tetragonal AlSb (space group No. 136), (100) surface plane, 11.2 Å film | r²SCAN | valence band maximum below the vacuum level 5.2 eV [lab value: AlSb (phase not stated): ionisation energy 5.22 eV (photothreshold)]
triclinic BaAg3Sb2 (space group No. 2), point defect V_Ag (q = 0) (next to 7 Ag and 3 Sb), 24-atom cell | GGA-PBEsol | electronic DOS in a window of about ±0.4 eV centered on the Fermi energy 0.251 states/eV per atom
Rh3Sn4 (space group R-3m), (11-20) surface, 10.2 Å film | HSE | calculated band gap Eg 0.0 eV
orthorhombic HfAg7Au (space group No. 44) | MACE-MPA-0 (machine-learned potential) | cell volume per atom 18 Å³/atom